Calculated properties

When an O atom (bonded to 2 In and 1 Ga; 3.87 Å from the defect) at an O vacancy (charge 0; the missing O was bonded to 2 In and 2 Ga; nearest metals Ga at 1.7 Å, In at 2.3 Å, Ga at 2.4 Å, In at 2.5 Å and Ga at 3.5 Å) in a-In-Ga-O (cation ratio In:Ga = 3:1) is calculated with DFT (r2SCAN) (remark: such values missed their lab check; a learned potential made the glass; the structure isn't a minimum in HSE06; it may ionize in a larger cell), the oxygen-17 quadrupolar coupling C_Q is 5.50 MHz and the electric-field-gradient (EFG) asymmetry η is 0.18. We ran PBE0-D3(BJ)//ωB97X-D3(BJ) on the gas-phase dissociative ionization e⁻ + Sn(OH)(iPr-amd) → Sn(OH)⁺ + iPr-amd + 2 e⁻ (iPr-amd: N,N'-diisopropylacetamidinato) (remark: not checked against measurements) and found that its Eth (thermochemical, 0 K) is 10.25 eV. When inward diffusion of N at the stepped Ir(211) surface (the most weakly bound atom of an adsorbed layer of 9.6 N atoms/nm² (7 per cell), with the others left on the surface, from its most stable site up to 2.15 Å deep to that 2.15 to 4.3 Å deep) is calculated with RPBE on rescaled rev-vdW-DF2 geometries (remark: not checked against measurements), the energy barrier for the entire pathway, neglecting zero-point vibrational energy is 1.67 eV. We ran DFT (r2SCAN) on an In atom (bonded to 6 O; 3.83 Å from the defect) at an O vacancy holding one H (charge +1; as H on metal; the missing O was bonded to 2 In, 1 Ga and 1 Zn; nearest metals Ga at 1.9 Å, In at 2.3 Å, Zn at 2.5 Å, In at 2.7 Å and In at 3.9 Å) in amorphous indium gallium zinc oxide with an atomic ratio of In:Ga:Zn = 4:1:1 (remark: such values missed their lab check, which had only other elements; a learned potential made the glass) and found that its ¹¹⁵In C_Q is 180 MHz and its electric-field-gradient (EFG) asymmetry η is 0.66. When Sr on Si's site in diamond cubic Si (space group Fd-3m) (charge +1, 1 unpaired electron, Sr relaxed off the site, no free-carrier scattering, 1e20 defects/cm³) is calculated with HSE06 (partly with r²SCAN force constants) + T-matrix and Boltzmann transport (remark: the same calculation in r2SCAN missed its lab check on dopants that give free carriers; leaves out scattering by the defect's spin or reorientation; rough, as its spin state depends on the k-points; rough, as an atom is too loosely held to be harmonic), the reduction in lattice thermal conductivity at 300 K is 73 % and the defect contribution to the thermal resistivity at 300 K is 16 m K/kW. When the AlHBr–H bond-breaking step AlH2Br* → AlHBr* + H* on Al-terminated D023-ZrAl3(110) is calculated with r²SCAN+rVV10//rev-vdW-DF2 (remark: this method puts whole depositions too far uphill), the reaction energy with each species adsorbed separately is 0.23 eV. We ran PBE0-D3(BJ)/SMD//B3LYP-D4 on the aqueous cleavage of the Si-N bond of Si(OPO(OH)2)(OH)2-NHSiH3 (a cluster model of nitride in phosphoric acid) by OH⁻ with N(CH3)4⁺ (associative reaction path, 1 M etchant as a preformed complex, 3 added explicit waters) (remark: this method missed its lab check; the change with temperature is unreliable; ωB97M-V's Si-N barriers are far below those from measured etch rates) and found that its common logarithm of the transition-state theory (TST) rate per bond per second with 1 molar pre-associated etchant at 80 °C is 3.1. We ran r²SCAN + harmonic transition-state theory on a near-interfacial As-centered dangling bond in Al2O3-on-In0.5Ga0.5As(110) (back-bond atoms: 2 Ga, 1 In) (1.1 Å into the In0.5Ga0.5As from interface 2, the lower (110) face of In0.5Ga0.5As against Al2O3, total charge 0, reaction: As-H → bare As + H in a nearby bond) (remark: one path at one site in one model; only H's modes are counted; no tunnelling; not checked against measurements) and found that its forward kinetic isotope effect, kH/kD, at 125 °C is 2.8 and its forward kinetic isotope effect, kH/kD, at 400 °C is 1.9. We ran r²SCAN on HSE06 geometries on Mg on B's site next to interstitial H in h-BN (space group P63/mmc) (at the measured lattice, charge -1, spin 1/2, about Cs symmetry, nucleus: Mg with 4 N at 1.95 to 2.25 Å and 1 H at 2.07 Å, part of the defect, 2.36 Å from the atom with the most spin) (remark: this charge is never the stable one; the isotropic part lacks core polarization) and found that its ²⁵Mg isotropic hyperfine coupling constant is -52.8 MHz and its ²⁵Mg axial hyperfine parameter b (A∥ = a + 2b) is -4.29 MHz. We ran r²SCAN-D4//ωB97X-D3(BJ) on the vapor-phase conversion of Ti(CH3)Cl3 and Zn(C2H5)2 into Ti(C2H5)Cl3 and Zn(C2H5)(CH3) by exchange of ligands (remark: not checked against measurements) and found that its enthalpy change from reactants to products at 298 K is -16.4 kJ mol⁻¹. When cyclo-CCCHCHCH adsorbed on the Co/Si-terminated CoSi2(110) surface is calculated with rev-vdW-DF2 (remark: this method missed its lab check; the surface itself rearranges), the formation energy referenced to gas-phase CH4 and H2 is 5.42 eV. When the V_Al–F complex in Ta2AlC (space group P63/mmc) (F adjacent to 2 Al and 2 Ta, including the cost of creating the Al vacancy, relative to gas-phase F2 and pure aluminum) is calculated with r²SCAN+rVV10 on rescaled r²SCAN geometries (remark: not checked against measurements), the solution energy without ZPE correction is -0.66 eV and the energy of dissolution (r2SCAN ZPVE included) is -0.64 eV. When an O atom (neighbours Zn at 1.97 Å (which has 4 O), Zn at 2.06 Å (5 O), In at 2.17 Å (6 O), Zn at 2.41 Å (4 O); 2.59 Å from the defect) at an O vacancy with one H 2.6 Å away (charge -1; as H on metal; the missing O was bonded to 2 In and 1 Zn; the metals nearest to the vacant site are Zn at 1.7 Å, In at 1.7 Å, In at 1.9 Å, In at 3.2 Å and Zn at 3.7 Å) in a-In-Zn-O (cation ratio In:Zn = 1:2) is calculated with LAK ΔSCF on r²SCAN geometries (remark: not checked against measurements; a learned potential made the glass; metals trap two of the electrons, and in HSE06 such forms are almost never as stable as charge +1; without the cell's charged background, about 0.2 eV higher per unit of positive charge), the O 1s binding energy relative to the average for oxygen in the defect-free film is -0.69 eV. When the Pb(Be) defect in bromellite (BeO) is calculated with G₀W₀@r²SCAN + r²SCAN relaxation energies (remark: spin-orbit coupling matters here, and is left out; the host's gap may be too narrow; not converged with the cell's size; not checked against measurements), the trap level Et − Ev (0/+1) is 4.42 eV, the trap level Et − Ev (−1/0) is 8.87 eV and the trap level Et − Ev (−2/−1) is 9.09 eV. We ran RPBE ΔSCF on r²SCAN+rVV10 geometries on a surface Ta atom (bonded to H and 10 Ta, and to As of the adsorbate; 0.1 Å above the adsorbate-free surface's top heavy atom; one of 2 alike) beside reacted AsH3 (split into As (on Ta) and 3 × H (on Ta)) on clean Ta(110) (adsorbate coverage of 0.81 per nm²) (remark: its lab check passed, but had no case like this; other products may be lower) and found that its BE(Ta 4f7/2) relative to the Fermi edge with single-line experimental calibration is 21.95 eV and its XPS chemical shift of Ta 4f7/2 from the substrate component is 0.38 eV. When the reaction SiHCl3* → SiCl3* + H* on Si-terminated tetragonal MoSi2(112) precovered with 1.8 C6H6 per nm² (1.65 nm² cell) is calculated with optB88-vdW//rev-vdW-DF2 (remark: the same calculation in rev-vdW-DF2 missed its lab check on clean surfaces' barriers; only an estimate, as no saddle converged; the clean surface's cell may differ in width), the ETS(covered) − ETS(clean), both relative to the gas phase is -0.25 eV. We ran transition-state theory on r²SCAN+rVV10 with PBEsol's prefactor on a single adatom of Mg at a step of type A (square microfacet) on Pt(111) (remark: this method missed its lab check on barriers; the slab's magnetism may be an artefact) and found that its rate constant k(25 °C) per path for terrace hops is 1.9e+10 s⁻¹ and its rate constant k(100 °C) per path for terrace hops is 5.4e+10 s⁻¹. We ran HSE06+D3(BJ) on an S vacancy near the interface of amorphous HfO2 on monolayer WS2 (1.5 Å into the monolayer WS2 from interface 1) (remark: one site in one model; shallow levels aren't counted) and found that its lowest-energy charge state when the Fermi level lies at the monolayer WS2 valence-band edge is 0.00 e and its thermodynamically stable charge state q at EF = Ec of monolayer WS2 is -1 e. When the (Be(Ga) + P(N)) complex in wurtzite GaN (charge 0, spin 1/2, about Cs symmetry, nucleus: N with 1 Be at 1.73 Å and 3 Ga at 1.96 to 1.97 Å, 2.99 Å from the atom with the most spin, mean of 2 alike) is calculated with hybrid DFT (HSE06), the ¹⁴N principal hyperfine coupling constant (smallest in magnitude) is 6.72 MHz, the ¹⁴N HFC principal value Aii (second largest in magnitude) is 6.74 MHz, the largest-magnitude principal value of the ¹⁴N hyperfine tensor is 18.4 MHz and the core spin-polarisation contribution to the ¹⁴N Fermi contact term is -3.81 MHz. When an O atom (bonded to 1 In and 2 Zn; to 2 In and 2 Zn without the defect; 2.34 Å from the defect) at interstitial H (charge +1; as a hydroxyl; nearest metals In at 2.6 Å, In at 2.6 Å, In at 2.8 Å, Zn at 2.9 Å and Zn at 3.1 Å) in a-In-Zn-O (cation ratio In:Zn = 1:1) is calculated with DFT (r2SCAN) (remark: not checked against measurements; a learned potential made the glass; without the cell's charged background, about 0.2 eV higher per unit of positive charge; with the core hole its sign may differ), the O 1s BE shift (initial state only) vs. mean O BE of the defect-free film is -0.24 eV and the ΔEB(O 1s, initial state) with respect to the same site in the defect-free cell is -0.30 eV. We ran DFT (PBEsol) on migration of indium in the plane of the coincidence interface between Ir(111) and the Ti-terminated (111) face of TiN (surface cell ratio 16:13, misorientation 13.9°, ε1 = 0.8% and ε2 = 0.8% in TiN) (remark: the same calculation in r2SCAN missed its lab check; an idealized interface; metastable, as the host can rebuild around the defect) and found that its segregation energy referenced to the solute's lowest-energy site in bulk Ir (negative values favor segregation) is -0.39 eV. We ran hybrid DFT (HSE06) on a regular Si atom (as a self-trapping site) near the interface of amorphous HfO2 on amorphous SiO2 (2.2 Å into the amorphous SiO2 from interface 1, at a site bonded to 4 O) (remark: one site in one model; this method missed its lab check; includes rebonding) and found that its configuration coordinate displacement ΔQ for the 0/-2 transition is 14.7 amu^½ Å. When titanium-doped tetragonal-phase Hf0.5Zr0.5O2 (P42/nmc), doping level 12.5% of cation sites (in-plane lattice fixed to the polar phase's (111) plane at -2% biaxial strain, most stable orientation of this phase, one Hf14Zr14Ti4O64 special quasirandom structure) is calculated with DFT (LDA) (remark: not checked against measurements; the tetragonal cell is distorted, and is tetragonal only on average), the smallest of the three pseudocubic lattice parameters is 4.995 Å, the bpc (apc ≤ bpc ≤ cpc) is 5.005 Å and the pseudocubic long-axis length is 5.128 Å. We ran DFT (PBEsol) on Mn diffusion along the Σ19 (331)[1-10] symmetric tilt grain boundary in fcc Cu (remark: the same calculation in r2SCAN missed its lab check) and found that its substitutional Mn energy relative to the most stable Mn site there is 0.00 eV, its energy of the Mn_Cu–V_Cu pair relative to the most stable Mn state there is 0.59 eV and its relative energy of the Mn interstitial or interstitialcy, referenced to the most stable Mn state there is 0.76 eV. When Ge diffusing interstitially in Ti2AlC (space group P63/mmc) is calculated with DFT (r2SCAN), the magnetic moment of Ge at the transition state is 0 μ_B, the V_rel (saddle point) is 9.8 Å3, the shortest Ge-Al interatomic distance at the saddle point is 2.36 Å and the shortest Ge-Ti interatomic distance at the saddle point is 2.61 Å. When an interstitial Sn atom in porous organosilicate glass (SiCOH) with two methyls per three Si atoms (total charge 0, sample mean over the set of cells) is calculated with PBEsol on r²SCAN geometries (remark: not checked against measurements; the glass is a bond-switching model), the migration energy barrier to a distance of 10 Å, referenced to the lowest site is 1.91 eV. When an interstitial hydrogen atom paired with a substitutional sulfur atom on the ruthenium site in Ru (space group P63/mmc) (96-site cell, 2.17 Å separation, no common host neighbours, H with 3 Ru neighbours) is calculated with DFT (r2SCAN) (remark: not checked against measurements), the pair binding energy (positive when binding is favorable) is 0.061 eV. When the Er(Mo) defect in 2H-MoSe2 (each chemical potential set to the energy per atom of the pure element) is calculated with r²SCAN+rVV10 with HSE06 band edges (remark: the guest's 4f shell is frozen; not checked against measurements), the formation energy (EF = Eg/2) is -0.26 eV and the defect charge state q (EF at midgap) is -1 e. We ran HSE06 on r²SCAN geometries on a Ga atom (bonded to 4 O; 3.69 Å from the defect) at an O vacancy (charge 0; the missing O was bonded to 3 Ga; nearest metals Ga at 1.4 Å, Ga at 1.6 Å, Ga at 2.6 Å, Ga at 3.3 Å and Ga at 3.3 Å) in a-Ga-Zn-O (cation ratio Ga:Zn = 5:1) (remark: such values missed their lab check; a learned potential made the glass; includes a lasting rearrangement of the glass) and found that its ⁷¹Ga quadrupolar coupling constant C_Q is -18.1 MHz. When an F atom (bonded to W; F-W 1.83 Å; one of 4 alike) of intact adsorbed WF6 on fluorinated m-HfO2(-111) at a coverage of 18.3 F atoms nm⁻² (adsorbate coverage of 0.76 per nm²) is calculated with HSE06 ΔSCF on r²SCAN+rVV10 geometries (remark: not checked against measurements; the surface is metastable, as it has a lower form; a bond of the surface opens), the chemical shift ΔEb of the fluorine 1s binding energy relative to fluorine bonded to tungsten in WF6 vapour is -0.10 eV. When an Co atom inserted into amorphous Na2Si2O5 (charge -1 e, most stable site in each amorphous cell, cell-averaged) is calculated with DFT (r2SCAN) (remark: a learned potential made the glass), the q_Bader(Co) is 0.28 e and the net magnetic moment (spin) is 2 μ_B. When Zn on C's site in C (space group Fd-3m) (net spin 3 μB at charge +1 and 2 μB at charge 0) is calculated with hybrid DFT (HSE06) (remark: the spin is unsure; such barriers missed their lab check, and real ones can be far lower), the hole capture barrier Eb (classical, CCD, initial charge state q = 0) is 1.06 eV and the Marcus-theory energy barrier to hole capture, initial charge 0 is 0.83 eV.